DFT results

formula; space group; method; mean atomic volume [Å³ per atom]
Ti2FeKO6; C2/c; r2SCAN+U; 15.4